First-principles data

silver diphosphide (P2₁/c), ε_biax = +1% in the (100) plane by DFT-r2SCAN (remark: without LO-TO splitting) => maximum zone-center phonon frequency (no LO-TO splitting) 468 cm^-1
MnW3B8 (Fmmm) by MACE-MPA-0 (machine-learned potential) (remark: not the ground state) => heat of formation -0.18 eV per atom
NaCl-type calcium selenide, under uniaxial strain of +1.5% in the [111] direction by DFT-PBEsol => mean atomic volume 25.4 Å³/atom
Sr2Sb2O2S3 (C2/m), +2.4% biaxial strain in the (001) plane, other dimensions held by DFT-PBEsol (remark: doubtful) => relative permittivity ε_r (electronic contribution, averaged over directions) 8.954, direction-averaged n(0) 2.992